Simulation summary

| compound | system | method | remark | initial-state Ga 1s binding-energy shift (relative to its element's mean in the defect-free film) [eV] | initial-state Ga 1s binding-energy shift (relative to the same atom without the defect) [eV] |
|---|---|---|---|---|---|
| amorphous InGaZnO4 quenched at 270 K/ps | Ga atom (bonded to 4 O; 2.62 Å from the defect) at interstitial H (charge +1; as a hydroxyl; nearest metals Zn at 2.3 Å, In at 2.6 Å, Ga at 2.6 Å, Zn at 2.7 Å and In at 3.0 Å) | DFT-r2SCAN | not checked against measurements; a learned potential made the glass; without the cell's charged background, about 0.2 eV higher per unit of positive charge; with the core hole its sign may differ | 0.13 | -0.20 |
| amorphous Ga2O3 | Ga atom (bonded to 4 O; 3.24 Å from the defect) at an O vacancy holding two H (charge 0; as two H on metals; the missing O was bonded to 3 Ga; nearest metals Ga at 1.8 Å, Ga at 1.8 Å, Ga at 2.5 Å, Ga at 3.1 Å and Ga at 3.5 Å) | DFT-r2SCAN | not checked against measurements; a learned potential made the glass; with the core hole its sign may differ | 0.03 | 0.13 |
| amorphous oxide with a metal composition of In:Ga:Zn = 1:1:2 | Ga atom (bonded to 4 O; 3.72 Å from the defect) at an O vacancy holding one H (charge -1; as H on metal; the missing O was bonded to 1 In and 2 Zn; nearest metals Zn at 1.9 Å, Zn at 2.3 Å, Zn at 2.9 Å, In at 2.9 Å and Zn at 3.3 Å) | DFT-r2SCAN | not checked against measurements; a learned potential made the glass; it may ionize in a larger cell; metals trap two of the electrons, and in HSE06 such forms are almost never as stable as charge +1; includes a lasting rearrangement of the glass; without the cell's charged background, about 0.2 eV higher per unit of positive charge; with the core hole its sign may differ | -0.35 | -0.05 |
| amorphous In-Ga-Zn oxide (In:Ga:Zn = 1:3:2) | Ga atom (neighbours O at 1.87, 1.88 and 1.92 Å; H at 1.59 Å; nearest metal Zn at 2.85 Å; 1.59 Å from the defect) at an O vacancy holding two H (charge +2; as one H on metal and a hydroxyl; the missing O was bonded to 1 Ga and 3 Zn; nearest metals Ga at 1.7 Å, Zn at 2.1 Å, Zn at 2.2 Å, Zn at 2.7 Å and Ga at 3.0 Å) | DFT-r2SCAN | not checked against measurements; a learned potential made the glass; includes a lasting rearrangement of the glass; without the cell's charged background, about 0.2 eV higher per unit of positive charge; with the core hole its sign may differ | 0.66 | 0.45 |
| amorphous ternary oxide containing indium and gallium in a mole ratio of 1 to 1 | Ga atom (neighbours O at 1.84, 1.89, 1.95 and 1.97 Å; H at 1.64 Å; nearest metal Ga at 2.94 Å; 1.64 Å from the defect) at interstitial H (charge -1; as H on metal; nearest metals Ga at 1.6 Å, In at 1.8 Å, Ga at 3.3 Å, In at 3.3 Å and In at 3.5 Å) | DFT-r2SCAN | not checked against measurements; a learned potential made the glass; usually not the lowest form at this charge; includes a lasting rearrangement of the glass; without the cell's charged background, about 0.2 eV higher per unit of positive charge; with the core hole its sign may differ | -0.01 | -0.23 |